hexagonal tungsten mononitride (WN) in P6_3/mmc, No. 194, point defect V_{N} (q = 0), 32-atom cell, N-rich
functional: PBEsol
energy of formation: 1.4 eV

NbS2, neutral Nb vacancy in a sheet, 36-atom cell, S-rich
functional: PBEsol
energy of formation: 3.2 eV

HgZnSSe in P3m1, neutral S-on-Se antisite (next to 4 Zn), 32-atom cell, from the pure elements
functional: PET-MAD-S 1.6+D3(BJ) (machine-learned potential)
energy of formation: -0.3 eV

monoclinic Ge1 Si1 W1 in C2/m, No. 12, point defect V_{Si} (q = 0), 36-atom cell, from the pure elements
functional: r2SCAN
energy of formation: 2.2 eV

monoclinic Ge4 Si1 in C2/m, No. 12, point defect V_{Ge} (q = 0) (site 1 of 4), 30-atom cell, Ge-rich
functional: PET-OMat-S (machine-learned potential)
energy of formation: 2.7 eV

Bi4S3Te3 in P-1, neutral S-on-Te antisite (3-fold site), 30-atom cell, from the pure elements
functional: r2SCAN+D3(BJ)-ATM
remark: doubtful: it includes the strain energy of another functional's geometry
energy of formation: -0.3 eV

trigonal S6 Ta1 Te2 W3 in P3m1, No. 156, point defect V_{Te} (q = 0) (next to 3 W), 36-atom cell, from the pure elements
functional: PBE+D3(BJ)
energy of formation: 1.5 eV

trigonal Cd1 Hg3 Te6 Zn2 in P3m1, No. 156, point defect V_{Hg} (q = 0) (site 1 of 3), 36-atom cell, from the pure elements
functional: optB86b-vdW
remark: doubtful: it includes the strain energy of another functional's geometry
energy of formation: 0.9 eV

trigonal Hg3 Se1 Te5 Zn3 in P3m1, No. 156, point defect H_{i} (q = 0), 36-atom cell, from the pure elements
functional: PBEsol
energy of formation: 1.2 eV

NiPS3, neutral P vacancy in a sheet, 30-atom cell, from the pure elements
functional: PET-OMat-S (machine-learned potential)
energy of formation: 0.9 eV

orthorhombic Ge3 O8 Sn1 in Cmmm, No. 65, point defect H_{i} (q = 0), 24-atom cell, from the pure elements
functional: PBE
energy of formation: 1.1 eV

monoclinic As3 Ga1 In4 P2 in Cm, No. 8, point defect H_{i} (q = 0), 30-atom cell, from the pure elements
functional: PET-OMat-S+D3(BJ) (machine-learned potential)
energy of formation: 0.9 eV